Al-site Li paired with Al-site Ti in wurtzite AlN (charge 0, spin 1/2, about Cs symmetry, nucleus: Al with 4 N at 1.87 to 1.91 Å, 1.89 Å from the atom with the most spin, mean of 2 alike) was studied in DD-PBE0 on HSE06 geometries, where its quadrupole coupling eQVzz/h of ²⁷Al equals 5.39 MHz and its net spin on the atom (in its Voronoi cell) equals -0.003 electrons.
Al-site Ca paired with O-site F in corundum (Al<sub>2</sub>O<sub>3</sub>) (charge +2, spin 1, about C1 symmetry, nucleus: Al with 6 O at 1.80 to 2.15 Å, 2.15 Å from the atom with the most spin) was studied in r2SCAN on HSE06 geometries, where its quadrupole coupling eQVzz/h of ²⁷Al equals -6.91 MHz and its net spin on the atom (in its Voronoi cell) equals -0.005 electrons.
Ga-site Al paired with Ga-site Fe in monoclinic Ga<sub>2</sub>O<sub>3</sub> (charge 0, spin 5/2, on the Ga site with 6 O at a mean 2.00 Å and the Ga site with 6 O at a mean 2.00 Å, about C1 symmetry, nucleus: Al with 6 O at 1.89 to 2.00 Å, part of the defect, 3.03 Å from the atom with the most spin) was studied in DD-PBE0 on HSE06 geometries, where its quadrupole coupling eQVzz/h of ²⁷Al equals 2.34 MHz and its net spin on the atom (in its Voronoi cell) equals 0.002 electrons.
Within PBEsol on HSE06 geometries, Zr-site Al paired with Zr-site La in HfZrO<sub>4</sub> (Pc) (polar orthorhombic phase, Hf and Zr in alternate (001) planes, charge -1, spin 1/2, about C1 symmetry, nucleus: Al with 4 O at 1.82 to 1.87 Å, part of the defect, 2.82 Å from the atom with the most spin) (remark: this charge is never the stable one) is found to have a quadrupole coupling eQVzz/h of ²⁷Al of -8.81 MHz and a net spin on the atom (in its Voronoi cell) of -0.004 electrons.